Formula, Space group, System, Functional, Remark, Result, observed
(100)-oriented β-gallia surface, C2/m, 6.0 Å thick, MACE-MPA-0 (machine-learned potential), -, surface energy 0.4 J/m2, -
InGa3Sb4, P-43m, -, r2SCAN meta-GGA, doubtful: it includes the strain energy of another functional's geometry, enthalpy of formation -0.2 eV atom⁻¹, -
zincblende zinc(II) sulfide, -, -, RPBE, doubtful: it includes the strain energy of another functional's geometry, enthalpy of formation -0.7 eV atom⁻¹, "formation enthalpy -205 kJ/mol (zincblende, 298 K)"
(001)-oriented Na2Be2O3 surface, P21/c, 4.9 Å thick, r²SCAN+D3(BJ), -, E_vac − E_CBM 1.3 eV, -
monoclinic gallium(II) telluride, -, "atomically thin sheet, 2-layer stack", PBE+D4, "doubtful: the k-mesh, or the interpolation on it, may be too coarse", E_vac − E_CBM 3.4 eV, -
NiPt, -, "(100)-oriented film, film thickness ~9 Å, {111}-oriented with respect to the parent cubic axes, Ru in place of the outermost Pt", DFT (PBE), -, electronic density of states near the Fermi level (within about 0.2 eV) 1.665 states/eV per atom; spin polarization near the Fermi level -24.28 %; maximum site-projected spin moment 0.847 μ_B, -
HfZrO4 (hafnium zirconate), Pc, "(010)-oriented surface, 10.1 Å thick", r2SCAN meta-GGA, -, mean nearest-neighbour distance 2.056 Å; film thickness measured between the outermost atomic centers 9.283 Å; min. internuclear distance 1.960 Å, -
Hg2ZnTe3, Imm2, -, Stillinger-Weber (force field), without LO-TO splitting, highest phonon wavenumber at q = 0 (without LO–TO splitting) 259 1/cm, -